{"compound": "amorphous SiO2 with 4.1 OH/nm²", "system": "MoO2Cl2 adsorbed on a full inhibitor layer of acetic acid (bound by AcOH + OH* → C2H3O2* + H2O; 3.4 per nm²), 1.45 nm² surface unit cell", "method": "transition-state theory on HSE06-D3(BJ)//r2SCAN+rVV10", "remark": "not checked against measurements; one patch of a glass that a learned potential made; the slab has a lower form; with estimated vibrations", "Arrhenius activation energy of molecular desorption (400 °C) [eV]": 0.78, "log10 of the rate constant of molecular desorption in s⁻¹ (250 °C)": 10.3, "log10 of the rate constant of molecular desorption in s⁻¹ (400 °C)": 12.0, "log10 of the rate constant of molecular desorption in s⁻¹ (550 °C)": 13.1}